DFT results

Within vdW-DF3-opt2, a sheet of ZrPt2S6 [C2/m] (2 layers) (remark: doubtful: the cells may differ in a second way, such as a distortion that only some of them made, so their differences needn't come from the stated change) is found to have an EA of 5.10 eV.

Within PBEsol, the MgZn₂SSe₂(100) surface [I4̄m2] (7.9 Å slab) is found to have an EA of 3.74 eV.

the β-RbCrCl₃(100) surface (12.0 Å slab) was studied in r2SCAN (remark: not the ground state), where its EA equals 2.84 eV.

Within HSE06, the (110) surface of Sc2InAlN4 [P4/mmm] (4.4 Å film) is found to have an EA of 2.92 eV.

Within PBEsol, the (110) surface of K3Sb2 [C2/c] (6.4 Å film) is found to have an EA of 1.63 eV.

the In₂Ga₃P₅(100) surface [I4̄m2] (4.0 Å slab) was studied in optB88-vdW, where its EA equals 4.01 eV.

Within HSE12s, the (010) surface of BaSn2Te3 [P-1] (14.0 Å film) is found to have an EA of 4.45 eV.

Within r2SCAN, the In₄NP₃(112̄0) surface [P3m1] (10.0 Å slab) is found to have an EA of 4.51 eV.

A sheet of TiS₂ [P6₃mc] (3L) was studied in r2SCAN+D3(BJ) (remark: doubtful: the smearing may have much effect on the result), where its EA equals 5.89 eV.

the Eu₂CN₂Cl₂(010) surface [C2/m] (10.3 Å slab) was studied in PBEsol, where its EA equals 1.83 eV.

Within r2SCAN, the RbNbCl₆(112̄0) surface [R3̄m] (14.4 Å slab) is found to have an EA of 5.34 eV.

A sheet of 1T-CaI₂ (4L) was studied in HSE06+D3, where its EA equals 2.44 eV.

A sheet of ZnPS₃ [R3̄] (4L) was studied in r2SCAN+D3(BJ), where its EA equals 3.73 eV.

the GaAlPSb(010) surface [Cm] (4.1 Å slab) was studied in r2SCAN, where its EA equals 3.71 eV.

the Li₂HgSiSe₄(100) surface [I4̄2m] (8.6 Å slab) was studied in r2SCAN, where its EA equals 4.28 eV.

Within PBEsol, the (001) surface of GdBiO4 [P21/c] (3.9 Å film) is found to have an EA of 5.98 eV.